DFT results

Ge₂Si₁₃C [Cm, monoclinic], P on the Si site (site 13 of 13), 1 of 39 replaced / GFN1-xTB (tight binding) / calculated gap between filled and empty levels 0.000 eV
In₃Al₃N₅P [Cm, monoclinic], Ga on the Al site (site 2 of 3), 1 of 9 replaced / HSE06 / calculated gap between filled and empty levels 0.000 eV